| formula | space group | method | remark | formation energy [eV per atom] | measured |
|---|---|---|---|---|---|
| orthorhombic HfNbTi₂O₈ | Pmmm | PBEsol | - | -3.1 | - |
| BiRuAl2O6 | R3 | PBE | - | -1.8 | - |
| cubic InFeO₃ | Pm-3m | PBEsol | - | -1.1 | - |
| tetragonal MgTiO₃ | P4mm | WC | doubtful: it includes the strain energy of another functional's geometry | -2.9 | MgTiO3 (geikielite, rhombohedral, R-3): formation enthalpy = -1573 kJ/mol, or -3.2601 eV/atom (298 K) |